Computed values

- tetragonal Zn₃BeS₄ [I4̄2m]: HSE06 hybrid DFT mean atomic volume 18 Å^3/atom
- luzonite Ga₀.₇₅Al₀.₂₅As: HSE06 hybrid DFT net spin moment 0.0 Bohr magnetons per atom